{"compound": "aqueous-phase acidic hydrolysis of the silicon–nitrogen bond by H3O⁺ in silicon nitride modeled as the Si(NH2)2(OH)-NHSiH3 cluster", "system": "6 extra explicit H2O, [etchant] = 1 M, associative pathway", "method": "ωB97M-V/C-PCM//B3LYP-D4", "remark": "this method missed its lab check", "G(INT4, adduct) − G(separated reactants) at 25 °C [kJ mol⁻¹]": -5.0, "Gibbs energy of the hydrogen-transfer transition state TS5 referenced to infinitely separated reactants at 25 °C [kJ mol⁻¹]": 8.7, "ΔG of the fifth intermediate (adduct) vs. separated reactants at 25 °C [kJ mol⁻¹]": -20.4, "free-energy change at 25 °C on going from the separated reactants to the sixth transition state (cleavage of the Si-N bond) [kJ mol⁻¹]": -5.5, "Gibbs free energy of the product complex relative to the separated reactants at 25 °C [kJ mol⁻¹]": -101.9}
{"compound": "Si–N scission of a water-solvated silicon nitride cluster (Si(NH2)F2-N(SiH3)2) by H3PO4 in combination with the H3O⁺ cation", "system": "3 extra explicit H2O, [preassociated etchant] = 1 M, associative mechanism", "method": "LC-ωPBE-D3(BJ)/SMD//B3LYP-D4", "remark": "this method missed its lab check", "G(INT4, adduct) − G(separated reactants) at 25 °C [kJ mol⁻¹]": -64.0, "relative free energy ΔG of the Si–N bond-breaking transition state TS5 at 25 °C (separated reactants taken as zero) [kJ mol⁻¹]": -24.4, "Gibbs free energy of the product complex relative to the separated reactants at 25 °C [kJ mol⁻¹]": -65.2}
{"compound": "aqueous Si-N bond scission in Si(SiH3)2(NH2)-NHSiH3, a silicon-rich nitride cluster, by the HF2⁻ anion", "system": "3 extra explicit H2O, [etchant] = 1 M, associative pathway", "method": "ωB97M-V/SMD//B3LYP-D4", "remark": "this method missed its lab check", "G(INT4, adduct) − G(separated reactants) at 25 °C [kJ mol⁻¹]": 20.9, "relative free energy ΔG of the Si–N bond-breaking transition state TS5 at 25 °C (separated reactants taken as zero) [kJ mol⁻¹]": 22.2, "Gibbs free energy of the product complex relative to the separated reactants at 25 °C [kJ mol⁻¹]": -36.2}
{"compound": "aqueous silicon oxynitride etch step in which water breaks the Si-O bond of the model cluster Si(NH2)2(OH)-OSiH3 with the help of H3PO4", "system": "3 extra explicit H2O, [etchant] = 1 M, associative pathway", "method": "PBE0-D3(BJ)/SMD//B3LYP-D4", "remark": "this method missed its lab check", "G(INT4, adduct) − G(separated reactants) at 25 °C [kJ mol⁻¹]": -59.6}
{"compound": "the aqueous cleavage of the Si-N bond of Si(NH2)2(OH)-NH2 (a cluster model of silicon nitride) by H3PO4 with H3O⁺", "system": "3 further explicit waters, etchant at 1 mol/L, its parts already together, associative path", "method": "LC-ωPBE-D3(BJ)/SMD//B3LYP-D4", "remark": "this method missed its lab check", "G(INT4, adduct) − G(separated reactants) at 25 °C [kJ mol⁻¹]": -152.8, "relative free energy ΔG of the Si–N bond-breaking transition state TS5 at 25 °C (separated reactants taken as zero) [kJ mol⁻¹]": -104.7, "Gibbs free energy of the product complex relative to the separated reactants at 25 °C [kJ mol⁻¹]": -186.3}